Simulation summary

An In atom (neighbours O at 2.09, 2.11, 2.14, 2.20, 2.23 and 2.37 Å; nearest metal In at 3.02 Å; 4.89 Å from the defect) at an O vacancy (charge +1; the missing O was bonded to 1 Ga and 2 Zn; nearest metals Zn at 1.8 Å, Zn at 2.6 Å, Ga at 3.5 Å, Zn at 3.6 Å and Zn at 3.6 Å) in amorphous InGaZnO4 was studied in HSE06 on r2SCAN geometries (remark: a learned potential made the glass; it may ionize in a larger cell; this form is never the stable one in HSE06), where its integrated s spin density within the atom's PAW sphere equals 0.001 electrons, its p-projected spin density integrated over the atomic PAW sphere equals 0.001 electrons and its d-projected spin population within the atomic PAW sphere equals 0.000 electrons.